Simulation summary

CoNi5 [Cmmm, no. 65] by PET-OMat-S (machine-learned potential) → Voigt–Reuss–Hill shear modulus 97.13 GPa, aggregate Young's modulus Y (VRH) 250.2 GPa, ν_VRH 0.288, polycrystalline longitudinal sound velocity 6.004 km s⁻¹, transverse elastic wave velocity in the polycrystal 3.276 km s⁻¹, θD from elastic constants 492.5 K
Sr4PBiO [I4mm, no. 107] by DFT (PBEsol) → Voigt–Reuss–Hill shear modulus 28.46 GPa, aggregate Young's modulus Y (VRH) 70.31 GPa, C11 87.50 GPa, C12 27.90 GPa, C13 22.67 GPa
Mg3NF3 [Pm-3m, no. 221] by PET-OMAD-S (machine-learned potential) → Voigt–Reuss–Hill shear modulus 85.74 GPa, aggregate Young's modulus Y (VRH) 205.3 GPa, C11 226.5 GPa, C12 56.28 GPa, C44 86.18 GPa, ν_VRH 0.197
V2MoRh [Fm-3m, no. 225] by PET-OMat-S (machine-learned potential) → Voigt–Reuss–Hill shear modulus 78.76 GPa, aggregate Young's modulus Y (VRH) 210.4 GPa, C11 335.6 GPa, C12 152.2 GPa, C44 71.14 GPa, ν_VRH 0.336